Calculated properties

Calculations on Sn$_6$SSe$_5$ [#12] with DFT (PBEsol) yield a volume per atom of 25.9 Å³/atom. Calculations on the (110) facet of Mg$_3$ZnAl [#12] (film 16.7 angstroms in thickness) with PET-OMat-S (machine-learned potential) yield a surface energy per unit area of 0.59 J m⁻². With HSE06 hybrid DFT, we obtain for the (101) facet of RuCo$_4$Si$_5$ [#123] (film 11.1 angstroms in thickness) a net magnetization of 0.30 μ_B/atom. With DFT (PBEsol), we obtain for MnIr5 [P2/m] an average distance between Ir and its 12 nearest neighbours of 2.686 Å. Calculations on MgScS$_2$ [#166] with DFT-LDA yield a density of states N(E) averaged over approximately E$_F$ ± 0.4 eV of 0.468 states/eV per atom. With vdW-DF3-opt1, we obtain for Pd$_2$TeSeO$_6$ [#8] a volume per atom of 14.0 Å³/atom. With vdW-DF2, we obtain for the (11$\bar{2}$0) facet of rhombohedral barium bismuth oxide (film 12.4 angstroms in thickness) (remark: doubtful: it includes the strain energy of another functional's geometry) a surface energy per unit area of 0.70 J m⁻². Calculations on VHf$_3$TaS$_{10}$ [#156] with PBEsol+DMFT yield a maximum long-time d-shell magnetic moment in the paramagnetic phase of 1.169 μ_B and a largest instantaneous d-electron local moment of 2.022 μ_B.